Within BEEF-vdW, substitutional Sb on the Ni site (Sb_Ni) in lanthanum nickel ruthenium oxide (La2NiRuO6) [P2_1/c, #14] (on 1 of 4 sublattice sites) (remark: doubtful: it includes the strain energy of another functional's geometry) is found to have a substitution energy of 0.2 eV.
The neutral Zr vacancy (V_Zr) in a sheet of zirconium titanium sulfide (Zr2TiS6) (27-atom supercell, referenced to the pure elements) was studied in SevenNet-l3i5 (machine-learned potential), where its formation energy equals 6.5 eV.
Within PET-OMat-S (machine-learned potential), cesium thorium bromide (Cs2ThBr6) [Fm-3m, #225] is found to have a volume of 43 Å³ per atom.
intermetallic Ta4Nb3W3 [Amm2, #38] was studied in r2SCAN+SOC, where its density of states within about 0.4 eV of the Fermi level equals 0.971 states/eV per atom.
MnNi2Ga3 [P4/mmm] was studied in MACE-MPA-0 (machine-learned potential), where its volume equals 13 Å³ per atom.
Within SevenNet-l3i5 (machine-learned potential), the (1 0 0) surface of strontium cadmium arsenide (Sr2CdAs2) [Cmc2_1, #36] (8.8 Å slab) is found to have a surface energy of 0.7 J/m².
Within DFT-LDA, the (001) surface of HfFeGe [P4/nmm] (18.7 Å film) (remark: doubtful: it includes the strain energy of another functional's geometry) is found to have a surface energy of 1.2 J/m².
The (0 1 0) surface of calcium iridium germanide (Ca3Ir2Ge4) [C2/m, #12] (4.3 Å slab) was studied in vdW-DF3-opt2 (remark: doubtful: it includes the strain energy of another functional's geometry), where its surface energy equals 1.1 J/m².